DFT results

C6H9N3S2 (space group P21), under biaxial strain of +1.2% in the (001) plane by r2SCAN+D3(BJ)-ATM -> effective mass of electrons 2.60 m_e
La8IrRuZn6 (space group Cmmm) by r2SCAN -> longest Ru bond length in the first coordination shell 3.159 Å